formula, symmetry, system, functional, remark, result
wurtzite aluminium nitride, P6_3mc, "Y(Al)–Mg(Al), charge -1, atom: Y with 5 N at 2.12 to 2.90 Å, part of the defect", PBEsol ΔSCF on r2SCAN geometries, "such values missed their lab check, which had only other elements", Y 3d BE shift referenced to the yttrium-on-aluminum defect with charge 0 -0.64 eV
CeO(C2H5NO2)(H2O)5²⁺ (aq), -, "pentagonal bipyramidal, singlet, ligand bound by 1 carboxyl O, protonated at amine N; ligand, in any protonation state: glycinate", ωB97M-V/SMD//B3LYP-D4 with no outer waters, -, IAO partial charge of Ce 1.31 e; IAO partial charge summed over the glycinate ligand 0.37 e; mean IAO charge of the aqua ligands 0.16 e; oxo oxygen partial charge from intrinsic atomic orbital analysis -0.48 e; IAO charge on the most positive H 0.432 e
elementary step AlH(CH3)2* + NiCl2* → AlH(CH3)2Cl* + NiCl* on Al-terminated NiAl(100), -, -, harmonic transition-state theory on r2SCAN+rVV10//rev-vdW-DF2, the same calculation in rev-vdW-DF2 missed its lab check on barriers, "log10 of the forward rate coefficient in s⁻¹ per surface site at 200 °C, for unit coverages of the reactants 8.2; log10 of the forward rate coefficient in s⁻¹ per surface site at 300 °C, for unit coverages of the reactants 8.9; log10 of the forward rate coefficient in s⁻¹ per surface site at 400 °C, for unit coverages of the reactants 9.4"
beta-Si3N4 (0001) (clean surface), -, "F atom (bonded to C; one of 2 alike) of intact adsorbed CHF3, at a coverage of 0.67/nm²", r2SCAN ΔSCF on r2SCAN+rVV10 geometries, "not checked against measurements; the surface is metastable, as it has a lower form; at best metastable, as a reacted form is lower", initial-state contribution to the fluorine 1s chemical shift from fluorine bonded to carbon in CHF3 vapour 2.03 eV
"heavily oxygen-doped BP (F-43m, 2.7×10²¹ dopant atoms/cm³ on 6.25% of the phosphorus sites)", -, "ordered doping, neutral 3m-symmetry centers, lattice parameters constrained to undoped r2SCAN values, excluding spin-orbit coupling", TASK on r2SCAN geometries, not checked against measurements; the valence band edge is ill-defined, "energy shift on doping of the lowest component of the split valence band maximum in the majority-spin channel -0.507 eV; spectral weight w of the lowest-lying sublevel of the majority-spin valence-band edge 13 %; doping-induced shift of the second-lowest level of the split valence band edge (majority spin) -0.298 eV; spectral weight of the next-to-lowest majority-spin level formed by the splitting of the top of the valence band 58 %; doping-induced shift of the third-lowest split valence-band-edge level (majority spin) 0.391 eV; share of spectral weight in the third-lowest sublevel of the split VBM, majority spin 15 %"
"GaN(10-10), with one NH2 on each top Ga and one H on each top N, after replacing 1.0 NH2 per nm² by Cl", -, 0.99 nm² cell, r2SCAN+rVV10, -, back bonds broken per computational cell 0
a-InGaO (In:Ga = 1:2), -, "Ga atom (neighbours O at 1.85, 1.87 and 1.88 Å; H at 1.60 Å; nearest metal Ga at 3.06 Å; 1.6 Å from the defect) at an O vacancy holding one H (charge +1; as H on metal; the missing O was bonded to 1 In and 2 Ga; nearest metals Ga at 1.8 Å, Ga at 1.9 Å, In at 2.1 Å, Ga at 3.0 Å and Ga at 3.3 Å)", r²SCAN, such values missed their lab check; a learned potential made the glass, ⁷¹Ga QCC (C_Q) 16.2 MHz; asymmetry parameter of the nuclear quadrupole interaction 0.55
bare Ir(111), -, "loss peak (mostly the symmetric C-H stretch of CH3 bonded to Si) in the infrared difference spectrum (after less before, reacting groups only, field normal to the surface, 20 cm-1 line width) of the step SiMe3* → SiMe2* + Me* (earlier: SiMe3(NMe2) dissociates at its bond to NMe2), 1.0 nm² cell", r2SCAN+rVV10, not checked against measurements; the product may have lower forms, IIR lost per cell (one line of equal height) 1.3 km/mol